DFT results

CaZnPN (#129), on the lattice of CaNiPN by revTPSS → calculated band gap 0.00 eV